DFT results

AlCuAg<sub>2</sub>F<sub>6</sub> (C2/m, monoclinic) / r2SCAN + SOC / valence-band spin-splitting energy 0.00 meV / k-linear spin-splitting coefficient of the valence band 0.00 eV Å / magnitude of the conduction-band spin splitting 0.00 meV / conduction-band spin-splitting constant α 0.00 eV Å